Computed values

tetragonal Sc2TiN3 in #139 by DFT-r2SCAN => D_calc 4.67 g/cm³, E_hull (compound itself excluded from the hull) 22 meV per atom, atomization energy per atom 6.60 eV/atom, N(EF) 0.23 per eV per atom